Computed values

Compound; Space group; System; Method; Remark; Result; measured
orthorhombic gadolinium oxide (Gd2O3); Pnma; -; DFT-r2SCAN; -; formation energy from the elements -3.62 eV per atom; Gd2O3 (Ia-3): formation enthalpy = -433.9 kcal/mol, or -3.763 eV/atom (298 K, combustion calorimetry)
Rb5AlO4; Pbca; -; DFT-r2SCAN; -; "mass density 3.89 g/cm^3; signed distance to the hull of all other phases (positive above) 7 meV/atom; cohesive energy 3.66 eV per atom"; -
triclinic ZnIn2Ga2As4Te; P1; -; DFT-HSE06; -; computed band-gap energy 1.04 eV; -
NiPtO3; P21/c; -; DFT-r2SCAN; -; computed band-gap energy 1.55 eV; -
hexagonal LaRh3B2; P6/mmm; -; DFT-r2SCAN; -; bulk modulus B 210 GPa; -
MgSi2H2Br2; R-3m; (01-18) surface; r²SCAN+rVV10; -; surface energy 0.55 J/m2; -
monoclinic SrNd2Te4; P2/m; -; r²SCAN+rVV10; 4f moments left out; magnetic moment per atom 0.00 μ_B/atom; -
trigonal Ti2Nb2C3Cl2; P-3m1; -; vdW-DF3-opt2; -; formation energy from the elements -1.15 eV per atom; -
rhombohedral K4RuF6; R-3c; -; DFT-r2SCAN; -; formation energy from the elements -2.56 eV per atom; -
cubic Ba2MgTaO6; Fm-3m; -; DFT-r2SCAN; -; "mass density 6.94 g/cm^3; signed distance to the hull of all other phases (positive above) 77 meV/atom; cohesive energy 6.10 eV per atom; DOS(E_F) 0.48 per eV per atom"; -
cubic Mg3HgTe4; P-43m; -; HSEsol; -; "optical permittivity ε_opt 6.15; minimum optical phonon frequency at q = 0 35 cm^-1; highest Γ-point phonon frequency including LO–TO splitting 286 cm^-1"; -
trigonal PdAuTlPb; P3m1; -; DFT-PBEsol; -; computed band-gap energy 0.00 eV; -